Computed values

DFT-PBEsol predicts that L11 NiCu has a Fermi-surface average of vF of 3.545 10⁵ m/s and a maximum local spin moment of 0.165 Bohr magnetons.
DFT (LDA) gives GdSb (space group Fm-3m) a Fermi-surface average of vF of 4.895 10⁵ m/s and a maximum local spin moment of 6.772 Bohr magnetons.
PW91+SOC gives body-centered cubic Au a Fermi-surface average of vF of 13.63 10⁵ m/s.
DFT-PBEsol gives WC-type VN a Fermi-surface average of vF of 2.446 10⁵ m/s.
DFT-PBE gives ZrN (space group P63/mmc) (remark: doubtful) a Fermi-surface average of vF of 4.642 10⁵ m/s.
DFT-r2SCAN predicts that hcp Hf (space group P63/mmc) (remark: doubtful) has a Fermi-surface average of vF of 4.286 10⁵ m/s.
WC gives CeS (space group Fm-3m) a Fermi-surface average of vF of 1.675 10⁵ m/s.
DFT-PBEsol gives ZrMoP2 (space group P-6m2) a Fermi-surface average of vF of 2.714 10⁵ m/s.